Calculated properties

With r2SCAN ΔSCF on HSE06 geometries, we obtain for a Si atom (bonded to 1 H at 1.47 Å, 3 O at 1.71 to 1.75 Å and 1 N at 1.89 Å; bonded to the added H; 2.4 Å into the amorphous SiO2 from the interface at the Si face (0001) of 4H-SiC) at interstitial H (charge -1; 2.1 Å into the amorphous SiO2 from the interface at the Si face (0001) of 4H-SiC) in a stack of nitrided 4H-SiC/SiO2 stack with (0001) and (000-1) interfaces (remark: atoms' shifts narrowly missed their lab check; one small model of the interface; the frozen core made Si's shifts 12% too large in test molecules) a core-level Si 2p binding-energy shift (relative to the same atom without the defect) of -1.96 eV.
Calculations on a Si atom (bonded to 1 H at 1.55 Å, 1 O at 1.73 Å and 3 Si at 2.41 to 2.46 Å; bonded to the added H; 0.6 Å into the Si from the interface) at interstitial H (charge -1; 0.3 Å into the Si from the interface) in a stack of SiO2 film on the Si(110) substrate with r2SCAN ΔSCF on HSE06 geometries (remark: atoms' shifts narrowly missed their lab check; one small model of the interface; the frozen core made Si's shifts 12% too large in test molecules) yield a core-level Si 2p binding-energy shift (relative to the same atom without the defect) of -0.83 eV.
With PBEsol ΔSCF on r2SCAN geometries, we obtain for Si on the Hf site next to a vacancy on the O sublattice (Si_Hf–V_O) in zircon-type HfSiO4 (charge 0, atom: Si with 5 O at 1.71 to 1.92 Å and 1 Si at 2.54 Å, part of the defect) (remark: such values missed their lab check; the frozen core may make Si's shifts 10 to 20% too large) a core-level Si 2p binding-energy shift (relative to the perfect crystal) of 1.89 eV.
Calculations on a Si atom (bonded to 1 O at 1.64 Å, 1 P at 2.33 Å and 2 Si at 2.33 to 2.35 Å; bonded to the added P; 0.7 Å into the Si0.75Ge0.25 from the Si0.75Ge0.25/SiO2 interface at the channel's lower face) at a Si dangling bond (backed by two Ge and one Si) with P in place of the Si (charge 0; 0.5 Å into the Si0.75Ge0.25 from the Si0.75Ge0.25/SiO2 interface at the channel's lower face) in a stack of Si0.75Ge0.25(001) channel strained to Si with HfO2/SiO2 as gate dielectric with HSE06 ΔSCF (remark: atoms' shifts narrowly missed their lab check; one small model of the interface; the alloy is an ordered stand-in; the frozen core made Si's shifts 12% too large in test molecules) yield a core-level Si 2p binding-energy shift (relative to the same atom without the defect) of 0.17 eV.
With HSE06 ΔSCF, we obtain for a Si atom (bonded to 4 Si at 2.35 to 2.37 Å; 2.4 Å from the defect's centre; 2.0 Å into the Si0.75Ge0.25 from the interface) at a Si vacancy (charge -1; spin moment 1 μB; 3.4 Å into the Si0.75Ge0.25 from the interface) in a stack of SiO2-capped Si0.75Ge0.25(001) pseudomorphically strained to silicon (remark: atoms' shifts narrowly missed their lab check; one small model of the interface; the alloy is an ordered stand-in; the mean of any spin-split line; atoms move off their sites; a bond of the stack has broken; the defect has rebonded away from its first site; the frozen core made Si's shifts 12% too large in test molecules) a core-level Si 2p binding-energy shift (relative to the same atom without the defect) of -0.51 eV.